According to LAK on r²SCAN geometries, an O atom (bonded to 2 In and 1 Ga at 1.92 to 2.12 Å) in amorphous InGaZnO4 (pristine structure from quench run 6) (remark: such values missed their lab check; a learned potential made the glass) has a quadrupole coupling C_Q of ¹⁷O of 5.03 MHz.

At the r²SCAN level, an O atom (neighbours Zn at 2.05 Å (which has 5 O), In at 2.12 Å (5 O), In at 2.17 Å (5 O), Zn at 2.19 Å (4 O); 2.44 Å from the defect) at an O vacancy holding two H (charge 0; as two H on metals; the missing O was bonded to 1 In and 3 Zn; nearest metals Zn at 1.9 Å, Zn at 1.9 Å, In at 2.1 Å, Zn at 2.2 Å and In at 3.6 Å) in amorphous In-Ga-Zn oxide (In:Ga:Zn = 5:1:6) (remark: such values missed their lab check; a learned potential made the glass) shows a quadrupole coupling C_Q of ¹⁷O of -3.11 MHz and a field-gradient asymmetry η of 0.76.

According to HSE06 on r²SCAN geometries, an O atom (bonded to 1 Ga and 2 Zn at 1.84 to 1.98 Å) in amorphous In-Ga-Zn oxide (In:Ga:Zn = 1:3:6) (defect-free, quenched sample 3) (remark: such values missed their lab check; a learned potential made the glass) has a quadrupole coupling C_Q of ¹⁷O of 4.37 MHz.

According to HSE06 on r²SCAN geometries, an O atom (bonded to 4 Zn; 3.73 Å from the defect) at interstitial H (charge +1; as a hydroxyl; nearest metals Zn at 2.2 Å, Zn at 2.4 Å, Zn at 2.5 Å, In at 2.6 Å and In at 2.7 Å) in amorphous oxide of In and Zn in the atomic ratio 1:1 (remark: such values missed their lab check; a learned potential made the glass; includes a lasting rearrangement of the glass) has a quadrupole coupling C_Q of ¹⁷O of -2.43 MHz.

According to r²SCAN, an O atom (bonded to 1 In and 2 Ga; 2.82 Å from the defect) at an O vacancy (charge 0; the missing O was bonded to 3 In and 1 Ga; nearest metals Ga at 1.7 Å, In at 2.0 Å, In at 2.5 Å, In at 2.7 Å and In at 3.2 Å) in amorphous oxide of In and Ga in the atomic ratio 1:1 (remark: such values missed their lab check; a learned potential made the glass; it may ionize in a larger cell) has a quadrupole coupling C_Q of ¹⁷O of 3.91 MHz and a field-gradient asymmetry η of 0.44.

At the r²SCAN level, an O atom (bonded to 3 In at 2.03 to 2.20 Å) in amorphous mixed oxide of indium, gallium and zinc in the atomic proportions 4:1:1 (pristine structure from quench run 3) (remark: such values missed their lab check; a learned potential made the glass) shows a quadrupole coupling C_Q of ¹⁷O of 4.83 MHz and a field-gradient asymmetry η of 0.30.

At the HSE06 on r²SCAN geometries level, an O atom (bonded to 2 Ga and 1 Zn; 3.07 Å from the defect) at an O vacancy holding two H (charge +2; as one H on metal and a hydroxyl; the missing O was bonded to 1 In, 1 Ga and 2 Zn; nearest metals Zn at 1.8 Å, Zn at 2.0 Å, Ga at 2.2 Å, In at 2.9 Å and Zn at 3.3 Å) in amorphous mixed oxide of indium, gallium and zinc in the atomic proportions 2:1:2 (remark: such values missed their lab check; a learned potential made the glass) shows a quadrupole coupling C_Q of ¹⁷O of 5.55 MHz.

At the HSE06 on r²SCAN geometries level, an O atom (bonded to 2 Ga and 2 Zn; 2.23 Å from the defect) at an O vacancy holding one H (charge -1; as H on metal; the missing O was bonded to 1 Ga and 3 Zn; nearest metals Ga at 1.6 Å, Zn at 1.6 Å, Ga at 2.0 Å, Ga at 3.2 Å and Ga at 3.3 Å) in amorphous mixed oxide of indium, gallium and zinc in the atomic proportions 1:3:2 (remark: such values missed their lab check; a learned potential made the glass; it may ionize in a larger cell; metals trap two of the electrons, and in HSE06 such forms are almost never as stable as charge +1) shows a quadrupole coupling C_Q of ¹⁷O of 3.59 MHz.

At the r²SCAN level, an O atom (bonded to 1 In, 1 Ga and 2 Zn at 1.93 to 2.20 Å) in amorphous In-Ga-Zn oxide (In:Ga:Zn = 3:1:1) (defect-free, quenched sample 2) (remark: such values missed their lab check; a learned potential made the glass) shows a quadrupole coupling C_Q of ¹⁷O of -1.19 MHz and a field-gradient asymmetry η of 0.77.

According to r²SCAN, an O atom (bonded to 1 In and 2 Ga at 1.86 to 2.07 Å) in amorphous In-Ga-Zn oxide (In:Ga:Zn = 3:2:1) (defect-free, quenched sample 2) (remark: such values missed their lab check; a learned potential made the glass) has a quadrupole coupling C_Q of ¹⁷O of 6.30 MHz and a field-gradient asymmetry η of 0.29.

According to LAK on r²SCAN geometries, an O atom (bonded to 4 Zn; 3.09 Å from the defect) at interstitial H (charge -1; as H on metal; nearest metals Zn at 1.6 Å, Zn at 1.7 Å, Zn at 2.2 Å, Zn at 2.8 Å and Zn at 3.2 Å) in amorphous oxide of Ga and Zn in the atomic ratio 1:5 (remark: such values missed their lab check; a learned potential made the glass; usually not the lowest form at this charge; includes a lasting rearrangement of the glass; the sign means little, as η is near 1) has a quadrupole coupling C_Q of ¹⁷O of 2.48 MHz.

At the r²SCAN level, an O atom (bonded to 2 In, 1 Ga and 1 Zn; 2.81 Å from the defect) at an O vacancy holding one H (charge +1; as H on metal; the missing O was bonded to 1 In, 1 Ga and 1 Zn; nearest metals Ga at 1.8 Å, In at 2.1 Å, Zn at 2.5 Å, Ga at 2.8 Å and Zn at 3.4 Å) in amorphous mixed oxide of indium, gallium and zinc in the atomic proportions 1:2:1 (remark: such values missed their lab check; a learned potential made the glass) shows a quadrupole coupling C_Q of ¹⁷O of -2.09 MHz and a field-gradient asymmetry η of 0.19.

According to HSE06 on r²SCAN geometries, an O atom (bonded to 1 In, 1 Ga and 2 Zn; to 2 In and 2 Zn without the defect; 2.94 Å from the defect) at interstitial H (charge +1; as a hydroxyl; nearest metals Zn at 2.3 Å, Zn at 2.3 Å, Zn at 2.7 Å, Zn at 2.7 Å and Ga at 2.8 Å) in amorphous mixed oxide of indium, gallium and zinc in the atomic proportions 2:1:3 (remark: such values missed their lab check; a learned potential made the glass; the sign means little, as η is near 1) has a quadrupole coupling C_Q of ¹⁷O of -2.09 MHz.

At the HSE06 on r²SCAN geometries level, an O atom (bonded to 2 In and 1 Zn at 1.94 to 2.06 Å) in amorphous In-Ga-Zn oxide (In:Ga:Zn = 10:1:1) (defect-free, quenched sample 1) (remark: such values missed their lab check; a learned potential made the glass) shows a quadrupole coupling C_Q of ¹⁷O of 6.10 MHz.

According to LAK on r²SCAN geometries, an O atom (bonded to 1 In and 2 Ga; to 2 In and 1 Ga without the defect; 2.04 Å from the defect) at an O vacancy (charge +2; the missing O was bonded to 1 In and 2 Ga; nearest metals Ga at 2.3 Å, Ga at 2.4 Å, In at 2.4 Å, Ga at 3.1 Å and Ga at 3.1 Å) in amorphous oxide of In and Ga in the atomic ratio 2:1 (remark: such values missed their lab check; a learned potential made the glass; the structure isn't a minimum in HSE06; includes a lasting rearrangement of the glass) has a quadrupole coupling C_Q of ¹⁷O of 4.71 MHz.

According to LAK on r²SCAN geometries, an O atom (bonded to 2 Ga and 1 Zn at 1.88 to 2.07 Å) in amorphous mixed oxide of indium, gallium and zinc in the atomic proportions 3:1:2 (pristine structure from quench run 4) (remark: such values missed their lab check; a learned potential made the glass) has a quadrupole coupling C_Q of ¹⁷O of 3.89 MHz.